Calculated properties

triclinic Hf1 La3 Li1 O9 Ti1(1 1 -1) (P1, #1) by DFT-r2SCAN → surface energy per unit area 1.31 J/m^2
tetragonal Fe3 Ru1 Si4 Sr2 (P4/nmm, #129) by DFT-r2SCAN → volume per atom 18.0 A^3/atom
orthorhombic Mg1 O5 Sb1 Sc1 (Cmc2₁, #36) by r2SCAN+rVV10 → density 4.45 g/cm^3, energy relative to competing phases 53 meV/atom, cohesive energy E_c 5.58 eV/atom
tetragonal Ba2 Cu2 Nd2 O11 Ti2 (P4/mmm, #123) by DFT-r2SCAN → maximum spin polarization of the current over all directions 0.00 %, maximum altermagnetic spin splitting 0.00 eV, mean altermagnetic band splitting 0.000 eV
Zr9CoPd9Pb8Bi (P31m) by DFT-r2SCAN → volume per atom 21.7 A^3/atom
trigonal Ag2 Al1 Ga1 O4 (P-3m1, #164) by DFT-r2SCAN → volume per atom 11.5 A^3/atom
cubic Al1 As1 Si1 Te1 (F-43m, #216) by DFT-HSE06 → formation energy per atom -0.19 eV/atom
monoclinic Pt1 Ta1 Te3 (P2₁/m, #11) by r2SCAN+rVV10 → formation energy per atom -0.31 eV/atom
Pt2CrTiO6 (P31m) by r2SCAN+U (remark: the magnetic order is undecided) → largest site-resolved magnetic moment 2.42 Bohr magnetons, magnetization 0.00 T, absolute spin polarisation at the Fermi level 4 %, energy gain of the FM state over the most stable alternative spin configuration -22 meV per magnetic atom
rhombohedral Al4 Co4 Ge3 Mg4 Mn1 O24 (R-3, #148) by DFT-r2SCAN → volume per atom 9.0 A^3/atom
cubic Pd7 Te1(3 3 1) (Fm-3m, #225) by DFT-r2SCAN → surface energy per unit area 1.35 J/m^2
hexagonal Ga5 Pt3 (P6₃mc, #186), nonmagnetic calculation by DFT-r2SCAN → density 11.38 g/cm^3, cohesive energy E_c 4.45 eV/atom, electronic DOS g(E_F) 0.304 per eV per atom
orthorhombic Ba2 Be1 P2 (Ibam, #72) by SCAN → volume per atom 26.8 A^3/atom
monoclinic As2 W1 (C2/m, #12) by r2SCAN+rVV10 → density 10.96 g/cm^3, cohesive energy E_c 4.93 eV/atom, electronic DOS g(E_F) 0.337 per eV per atom
orthorhombic Co1 La1 O5 Sr2 (Pna2₁, #33) by DFT-HSE06 → computed energy gap 3.14 eV
LiAgGeO2 (P42/mnm) by DFT-r2SCAN → magnetic moment per atom 0.00 μB/atom
rhombohedral B4 Cd2 Zr3 (R3m, #160) by DFT-r2SCAN → density 7.03 g/cm^3, energy relative to competing phases 20 meV/atom, cohesive energy E_c 5.62 eV/atom, electronic DOS g(E_F) 0.26 per eV per atom
rhombohedral Al1 B2 Mo1 O6 (R-3, #148) by r2SCAN+U → rigidity modulus 117 GPa, Young's modulus E 297 GPa
tetragonal As4 Ba2 Cr1 V3 (P4₂/mcm, #132) by DFT-r2SCAN → bulk modulus K 58 GPa
La4Zn5P (P-3m1) by DFT-r2SCAN → formation energy per atom -0.61 eV/atom
trigonal Co2 Ga2 Ni1 Zn1(0001) (P-3m1, #164) by DFT-r2SCAN → electron work function 4.66 eV
rhombohedral Se5 Ta2 (R-3m, #166) by r2SCAN+rVV10 (remark: the magnetic order is undecided) → largest site-resolved magnetic moment 0.32 Bohr magnetons, absolute spin polarisation at the Fermi level 0.00 %, energy gain of the FM state over the most stable alternative spin configuration -2 meV per magnetic atom
Zr2IrSn (P-1), no spin by DFT-r2SCAN → formation energy per atom -0.79 eV/atom
monoclinic F8 Nb1 Ni1 (C2/m, #12) by r2SCAN+U+rVV10 → volume per atom 12.2 A^3/atom
tetragonal In4 Pb1 Te3 (I4/mcm, #140) by r2SCAN+rVV10 → bulk modulus K 33 GPa
Sr3Ni2H9 (P-3m1), (0001) surface by DFT-r2SCAN → surface energy per unit area 0.52 J/m^2
monoclinic Cr2 Cu5 Ga3 (P2₁/m, #11) by DFT-r2SCAN → formation energy per atom -0.09 eV/atom
LiCaAs (P4/nmm) by DFT-r2SCAN → density 3.26 g/cm^3, energy relative to competing phases 18 meV/atom, cohesive energy E_c 3.39 eV/atom
monoclinic Ga3 Ni1 O3 (Cm, #8) by DFT-r2SCAN → volume per atom 11.1 A^3/atom
LaSc3Si3 (P21/c) by DFT-r2SCAN (remark: the magnetic order is undecided) → magnetic moment per atom 0.06 μB/atom
monoclinic Nb1 O4 Pd1 (P2₁/c, #14), nonmagnetic calculation by DFT-r2SCAN → density 6.24 g/cm^3, cohesive energy E_c 5.43 eV/atom, electronic DOS g(E_F) 0.468 per eV per atom
tetragonal Eu1 N3 Ni3 (P4/mmm, #123) by the learned potential PET-OMATPES, at its own relaxed structure and not DFT's → MLIP-relaxed volume 15.64 A^3/atom, formation energy from a machine learning potential at its own optimized geometries -0.278 eV/atom, ΔE_MLIP vs. competing phases (all phases MLIP-relaxed) 83 meV/atom